Simulation summary

PbSe2 (No. 205); r²SCAN+rVV10; highest mode slope: 2.3 cm-1/GPa; highest mode Gruneisen parameter: 0.37; least Gruneisen parameter of modes from 50 cm-1: 0.34; bulk modulus: 43 GPa
Gd5Pb3 (No. 193); r²SCAN; highest mode slope: 3.9 cm-1/GPa; highest mode Gruneisen parameter: 1.50; least Gruneisen parameter of modes from 50 cm-1: 0.8; bulk modulus: 56 GPa